Computed values

Task: estimate the DFT-PBE result for a neutral Ni-on-As antisite in SrNi2As2 (I4/mmm) (under +3% of biaxial strain in the (001) plane (on the ordered crystal's own axes), 25-atom cell).
Answer: density of states within about 0.4 eV of the Fermi level 0.669 states/eV per atom

Q: What does DFT-PBE give for a neutral hafnium vacancy in NiHfO₃ (R3̄, #148) (40-atom cell, from the pure elements) (remark: doubtful)?
A: The formation energy is 9.4 eV.